DFT results

Compound & Space group & Functional & Result \\
\hline
RbAs$_2$S$_4$ & P-1, No. 2 & r2SCAN+rVV10 & Rb 4p electron count per atom (filled states) 6.0; normalized first moment of the occupied Rb 4p projected density of states about the VBM -10.46 eV; As 4s electron count per atom (filled states) 1.8; normalized first moment of the occupied As 4s projected density of states about the VBM -10.15 eV; As 4p electron count per atom (filled states) 2.7; S 3p electron count per atom (filled states) 4.5 \\
MoW$_4$V & C2/m, No. 12 & r2SCAN & interband contribution to ε$_2$ at 3 eV 23; interband contribution to ε$_2$ at 5 eV 23 \\
4H-barium rhodate & P6$_3$/mmc, No. 194 & r2SCAN & interband contribution to ε$_2$ at 3 eV 2.7; interband contribution to ε$_2$ at 5 eV 5.5 \\
BiNi2InO6 & R3 & r2SCAN+U & first-order pressure coefficient of the electronic gap 0.6 meV/GPa; calculated volume deformation potential of the band gap a$_V$ -0.10 eV; calculated logarithmic volume derivative of the minimum direct bandgap -0.51 eV; log-log slope of magnetic moment versus volume 0.10; bulk modulus under hydrostatic loading 163 GPa \\
Al2CO & I-42d & r2SCAN & effective mass of conduction electrons within the a–b plane 0.38 mₑ; m$_e$* along c 0.41 mₑ \\
Mo$_3$CuNa$_4$O$_{12}$ & P-1, No. 2 & HSE06 & calculated VBM–CBM gap 3.98 eV \\
NiIr3 & Pmmm & r2SCAN & mean Ni Bader volume 9.7 Å3; mean Ir Bader volume 14.6 Å3 \\
CuIr$_3$La$_4$ & Pmm2, No. 25 & r2SCAN & Ir–Cu nearest-neighbor distance 2.65 Å; La–Ir nearest-neighbor distance 2.90 Å \\
BaAg8S5 & P21/m & r2SCAN & mean Ag Bader volume 18.7 Å3; mean Ba Bader volume 26.4 Å3; mean S Bader volume 23.4 Å3 \\
AlSc$_2$N & P6$_3$/mmc, No. 194 & r2SCAN & modulus of rigidity 83.2 GPa; Young's modulus (Y) 201 GPa; Poisson coefficient 0.20; density 3.37 g/cc; bulk modulus under hydrostatic loading 113 GPa; universal elastic anisotropy index 0.01 \\
ScAuBaTe$_3$ & P2$_1$/m, No. 11 & r2SCAN+rVV10 shifted to the HSE06 gap & n(0) 3.12; high-frequency dielectric constant ε$_∞$ 9.74; real refractive index (589 nm) 3.86; double refraction at long wavelengths 0.205; birefringence Δn at 589 nm 0.647; direct absorption onset at α = 1 μm⁻¹ 1.01 eV \\
MnRbO$_2$ & P-1, No. 2 & r2SCAN+U & calculated VBM–CBM gap 2.74 eV \\
NbV5W6 & Immm & r2SCAN & Bader partial charge averaged over Nb sites 0.57 e; Bader partial charge averaged over V sites 0.75 e; Bader partial charge averaged over W sites -0.72 e \\
RuNbTi$_2$ & P4/mmm, No. 123 & r2SCAN & EFG tensor eigenvalue V$_{zz}$ for Ti 0.62 ×10²¹ V/m²; η of the EFG at Ti 0.00; modulus of the titanium nuclear quadrupole coupling e²Qq/h 3.69 MHz; highest-frequency Ti NQR line 0.790 MHz; EFG tensor eigenvalue V$_{zz}$ for Nb -0.55 ×10²¹ V/m²; η of the EFG at Nb 0.00 \\
GaHf$_2$Ge$_3$ & Amm2, No. 38 & r2SCAN & V/N 17.6 Å3/atom \\
barium ditelluride (BaTe$_2$) & C2/c, No. 15 & r2SCAN+rVV10 & B$_0$ 28 GPa \\
V$_2$ZrB$_4$ & Immm, No. 71 & r2SCAN & average interband dielectric loss factor ε″ over the 800–2500 nm band 42 \\
AlCoV$_6$ & Pm-3, No. 200 & r2SCAN & B$_0$ 199 GPa \\
Cs2Mn(SO4)2·6H2O & P21/c & r2SCAN+U & 11 component of the elastic stiffness tensor in Voigt notation 38.6 GPa; 12 component of the elastic stiffness tensor in Voigt notation 19.2 GPa; 13 component of the elastic stiffness tensor in Voigt notation 22.3 GPa; 22 component of the elastic stiffness tensor in Voigt notation 41.7 GPa; 23 component of the elastic stiffness tensor in Voigt notation 14.5 GPa; 33 component of the elastic stiffness tensor in Voigt notation 39.0 GPa \\
RuCo$_5$Zr$_6$ & Cmmm, No. 65 & r2SCAN & V/N 16.7 Å3/atom \\
Bi$_2$Ni$_2$ZrMg & I-42d, No. 122 & r2SCAN & hole effective mass in the ab plane 0.44 mₑ; m$_h$* along c 0.23 mₑ \\
Zn$_6$Au$_2$Y & P4/mmm, No. 123 & r2SCAN & intraband plasma frequency 6.86 eV; r.m.s. Fermi speed 9.41 ×10⁵ m/s; ρ$_{0λ}$ product 10.6 ×10⁻¹⁶ Ω m²; minimum unscreened plasma frequency 6.21 eV; maximum plasma energy ħω_p 7.17 eV; ρλ along the most favorable axis 9.62 ×10⁻¹⁶ Ω m² \\
MgZrZn4 & P6/mmm & r2SCAN & intraband plasma frequency 5.26 eV; r.m.s. Fermi speed 7.62 ×10⁵ m/s; ρ$_{0λ}$ product 14.0 ×10⁻¹⁶ Ω m²; minimum unscreened plasma frequency 4.99 eV; maximum plasma energy ħω_p 5.78 eV; ρλ along the most favorable axis 12.0 ×10⁻¹⁶ Ω m² \\
CoMnTe & F-43m & r2SCAN & DOS at the Fermi level (SOC included) 0.42 per eV per atom \\
BaCu2Al & P63/mmc & r2SCAN & EFG tensor eigenvalue V$_{zz}$ for Ba -18.6 ×10²¹ V/m²; η of the EFG at Ba 0.00; modulus of the barium nuclear quadrupole coupling e²Qq/h 106 MHz; highest-frequency Ba NQR line 53.0 MHz; EFG tensor eigenvalue V$_{zz}$ for Cu 6.06 ×10²¹ V/m²; η of the EFG at Cu 0.00 \\
Cd3AsIBr2 & Pm & r2SCAN+rVV10 & m$_h$* (∥ b) 0.15 mₑ; m* of holes at 11° from the c-axis 2.2 mₑ; hole effective mass at 11° from the a* axis 4.0 mₑ \\
BaGa2GeSe6 & P1 & r2SCAN+rVV10 & Ba 5p electron count per atom (filled states) 6.0; normalized first moment of the occupied Ba 5p projected density of states about the VBM -12.87 eV; Ga 4s electron count per atom (filled states) 1.0; normalized first moment of the occupied Ga 4s projected density of states about the VBM -7.00 eV; Ga 4p electron count per atom (filled states) 1.8; Ge 4s electron count per atom (filled states) 1.3 \\
Cu$_2$Pt$_6$Rh & P4$_2$/mnm, No. 136 & r2SCAN & Rh–Pt nearest-neighbor distance 2.68 Å; Pt–Cu nearest-neighbor distance 2.71 Å \\
SnBa$_2$As$_2$ & P2$_1$/c, No. 14 & r2SCAN+rVV10 shifted to the HSE06 gap & 589 nm refractive index along an indicatrix axis inclined at 7° to a 3.26; n (E ∥ b, λ = 589 nm) 3.46; principal refractive index at 589 nm (axis nearly normal to the ab plane) 4.00 \\
rhombohedral Sn$_2$K$_2$O$_3$ & - & r2SCAN & B$_0$ 33 GPa \\
Ti2TaNb & Cmcm & r2SCAN & net magnetization 0.34 T; spin polarisation at the Fermi level 20 % \\
LaLiCsCl$_5$ & C2/c, No. 15 & r2SCAN+rVV10 & Bader partial charge averaged over Cs sites 0.88 e; Bader partial charge averaged over Li sites 0.91 e; Bader partial charge averaged over La sites 2.13 e; Bader partial charge averaged over Cl sites -0.78 e \\